Simulation summary

Crystal & System & Method & Remark & Result \\
\hline
vacant Ge site near the interface between a SiO₂ layer and the underlying Si₀.₅Ge₀.₅(001) held at the in-plane lattice constant of Si & in the Si₀.₅Ge₀.₅, 2.0 Å away from interface 2, site bonded to 1 germanium and 3 silicon atoms & TASK & one site in one model; one charge is only metastable; the defect moves or rebonds away from this site; a nearby site is lower; a lower state of another sort isn't counted; includes a wider rearrangement of the stack; its rebonding leaves an atom further out short of a bond; not converged with the cell's size; the same calculation in HSE06 missed its lab check & ε(-2/-3) − E_VBM, Si₀.₅Ge₀.₅ 0.80 eV \\
Si vacancy with added 3 H near the interface of pseudomorphic Si0.5Ge0.5 on Si(001) & at a depth of 3.4 Å in the Si from interface 1 & HISS & one site in one model; one charge is only metastable; the same calculation in HSE06 missed its lab check & ε(+1/0) − E_VBM, Si₀.₅Ge₀.₅ -0.25 eV \\
a Si vacancy near the interface of HfO2/SiO2 on Si0.5Ge0.5(001) strained to Si & 7.4 Å into the Si0.5Ge0.5 from interface 1, the upper (001) face of Si0.5Ge0.5 against SiO2, at a site bonded to 4 Si & r2SCAN meta-GGA & one site in one model; the defect moves or rebonds away from this site; its rebonding leaves an atom further out short of a bond; not converged with the cell's size; the same calculation in HSE06 missed its lab check & ε(+1/-2) − E_VBM, Si₀.₅Ge₀.₅ 0.00 eV \\